Simulation summary

With r2SCAN, we obtain for Th₂Cr₂C₃ (C2/m) a density of states at the Fermi level with spin-orbit coupling of 0.43 per eV per atom.